First-principles data

Crystal; Case; Method; Remark; Result
MoF6 adsorbed on Mo(110) precovered with 7.1 F per nm²; 1.12 nm² cell; RPBE//rev-vdW-DF2; "the same calculation in rev-vdW-DF2 missed its lab check on clean surfaces; the layer rearranges into a higher form than its reference, and a lower one may exist; an adsorbed state may be short-lived"; "adsorption energy (negative values indicate binding) -0.58 eV; change in adsorption energy relative to the clean surface (positive = weaker binding) 0.88 eV"
amorphous InGaZnO4 of low density (4.75 g/cm³); "O atom (bonded to 3 In and 1 Zn; 3.35 Å from the defect) at an O vacancy (charge +2; the missing O was bonded to 2 In and 1 Zn; nearest metals In at 2.2 Å, Zn at 2.3 Å, In at 2.4 Å, Ga at 3.2 Å and In at 3.5 Å)"; DFT (r2SCAN); "such values missed their lab check; a learned potential made the glass; includes a lasting rearrangement of the glass"; "¹⁷O QCC (C_Q) -2.37 MHz; quadrupolar asymmetry parameter ηQ 0.89"